DFT results

formula  system  functional  remark  result
amorphous SiO2 with 4.1 OH per nm²  reaction Ru(dmbd)(CO)3 → Ru(dmbd)(CO)2* + CO (Ru(dmbd)(CO)3 = tricarbonyl(2,3-dimethylbutadiene)ruthenium) at a full inhibitor layer of (dimethylamino)trimethylsilane (bound by SiMe3(NMe2) + H* → SiC3H9* + C2H7N; 2.8 per nm²), less one molecule per cell,, 1.45 nm² cell  HSE06-D3(BJ)//r2SCAN+rVV10  not checked against measurements; a spectator ligand has slipped on or left its metal; one patch of a glass that a learned potential made; the slab has a lower form  reaction energy from the separated reactants to the separated products 1.72 eV
surface step Al(acac)Cl2(ads) → Al(acac)Cl(ads) + Cl(ads) on IrAl(110) (Al/Ir termination)  acac: acetylacetonate  rev-vdW-DF2  this method puts whole depositions too far uphill  reaction energy at infinite separation of the adsorbed species -0.28 eV
amorphous Al2O3 film surface with an areal OH density of 7.2/nm²  reaction Mo(C6H6)2 → Mo(C6H6)* + C6H6 at a full inhibitor layer of aniline (bound by aniline + OH* → C6H6N* + H2O; 4.5 per nm²), less one molecule per cell,, in-plane cell area 1.11 nm²  optB88-vdW//r2SCAN+rVV10  not checked against measurements; a structure isn't fully relaxed; one patch of a glass that a learned potential made; the slab has a lower form  reaction energy from the separated reactants to the separated products 1.36 eV
bare silicon (001) wafer surface, 2×1 reconstructed  reaction AsH3(g) → AsH2* + H* (dissociative adsorption; AsH2 goes to the Si atom and H to the Sb atom) at the two atoms of one dimer (bare Si and bare Sb), in-plane supercell area 2.36 nm²  r2SCAN+rVV10  not checked against measurements  reaction energy from separated reactants to product -0.75 eV; energy change from the separated reactants to the product, at the best site located -0.99 eV